{"formula": "Ga6Se5S", "sg": "Cm, monoclinic", "xc": "HSE06+D3(BJ)", "computed E_gap [eV]": 1.83}
{"formula": "beta-NaFeO2-type ZnGeN2", "xc": "GLLB-SC", "computed E_gap [eV]": 3.13, "experimental value": "band gap 3.3 eV (orthorhombic, direct)"}
{"formula": "La5YO9", "sg": "P3m1, trigonal", "xc": "PBEsol", "computed E_gap [eV]": 3.74}
{"formula": "B2PSb", "sg": "Pmc21, orthorhombic", "xc": "MVS", "computed E_gap [eV]": 0.59}
{"formula": "rutile VO2", "sg": "P42/mnm", "case": "+1.5% biaxial strain in the (110) plane, other dimensions held", "xc": "r2SCAN", "computed E_gap [eV]": 0.00, "experimental value": "unstrained VO2 (monoclinic M1, P21/c): band gap 0.7 eV (approximate, insulating phase below 68 C)"}
{"formula": "Cs4SnPbSb4", "sg": "I222, orthorhombic", "xc": "rev-vdW-DF2", "computed E_gap [eV]": 0.24}
{"formula": "Y10PN", "sg": "P2/m, monoclinic", "xc": "HISS", "computed E_gap [eV]": 0.00}
{"formula": "Ag3Cu", "sg": "P4/mmm, tetragonal", "xc": "HSE03", "computed E_gap [eV]": 0.00}
{"formula": "Cs2Al2As2S", "sg": "C2/m, monoclinic", "case": "lattice fixed to that of Cs2Al2P2S", "xc": "HSE06", "computed E_gap [eV]": 2.29}
{"formula": "MgInGa4S8", "sg": "F-43m, cubic", "case": "-3% strain along the [111] axis, no transverse cell relaxation", "xc": "HSE06", "computed E_gap [eV]": 0.00}
{"formula": "Ag2InSnSb2", "sg": "R3m, rhombohedral", "case": "under uniaxial strain of -2.25% in the [0001] direction", "xc": "AM05", "computed E_gap [eV]": 0.00}
{"formula": "PdSe2F", "sg": "C2221, orthorhombic", "case": "+3% strain along the [100] axis, no transverse cell relaxation", "xc": "r2SCAN", "computed E_gap [eV]": 0.00}
{"formula": "alpha-PbO2", "xc": "LDA", "computed E_gap [eV]": 0.00, "experimental value": "PbO2 (β, P42/mnm): optical gap 1.7 eV"}
{"formula": "stannite Cu2CdSiTe4", "case": "(001)-plane biaxial strain: +1%", "xc": "GW (G0W0@PBEsol)", "computed E_gap [eV]": 0.84}
{"formula": "ZrTiPt2Si2", "sg": "P-4m2", "case": "-4.5% biaxial strain in the (001) plane, other dimensions held", "xc": "r2SCAN", "computed E_gap [eV]": 1.20}
{"formula": "NbSiSb", "sg": "P4/nmm", "xc": "PBEsol+SOC", "computed E_gap [eV]": 0.00}